DFT results

With r²SCAN, we obtain for CaPbWO6 [P312, No. 149] a minimum optical phonon frequency ω_min at the Γ point (imaginary modes negative) of -30.82 cm-1, an orientationally averaged electronic relative permittivity εr,∞ of 4.950, a zero-frequency electronic refractive index (directional average) of 2.225 and a birefringence (ne − no) of -0.563.